DFT results

Task: estimate the r2SCAN+rVV10 result for a freestanding Hf0.5Zr0.5O2 membrane with (011) faces and 4 cation layers, derived from the polar oIII polymorph (Pca2_1) (polar axis c, Hf and Zr in alternate planes, with 1 × (OH⁻ added on the positive face and H⁺ added on the negative face) per 37 Å² cell) (remark: not checked against measurements).
Answer: mean QTAIM charge of the cations in cation plane 1 from the surface at the positive end of the polarization 2.62 e, mean QTAIM charge of the cations in cation plane 2 from the surface at the positive end of the polarization 2.64 e, mean QTAIM charge of the cations in cation plane 3 from the surface at the positive end of the polarization 2.67 e and mean QTAIM charge of the cations in cation plane 4 from the surface at the positive end of the polarization 2.60 e

Q: What does r2SCAN+rVV10 give for a freestanding (111)-oriented monoclinic HfO2 (P21/c) thin film with a thickness of 5 cation layers (with 2 × (O replaced by NH) on each face per 49 Å² cell) (remark: not checked against measurements)?
A: The layer-averaged cation Bader charge (cation layer 1 from the surface, mean of top and bottom) is 2.58 e, the layer-averaged cation Bader charge (cation layer 2 from the surface, mean of top and bottom) is 2.64 e and the layer-averaged cation Bader charge (cation layer 3 from the surface, mean of top and bottom) is 2.65 e.